Simulation summary

SiH3CH3* → SiH2CH3* + H* on the Si-terminated Mo3Si(110) surface with 3.7 PF3/nm² preadsorbed, simulation cell of 1.35 nm² in the surface plane by optB88-vdW//rev-vdW-DF2 (remark: the same calculation in rev-vdW-DF2 missed its lab check on clean surfaces' barriers; the layer rearranges into a higher form than its reference, and a lower one may exist; the saddle has no imaginary mode on a rigid slab) => activation energy (E_a) relative to the adsorbed reactant state 0.17 eV, reverse barrier referenced to the products adsorbed separately 0.21 eV